DFT (PBE) predicts that ordered AgInSe1.5S0.5 (space group C2, no. 5) has an average distance between Se and its 4 nearest neighbours of 2.662 Å and an average distance between S and its 4 nearest neighbours of 2.539 Å.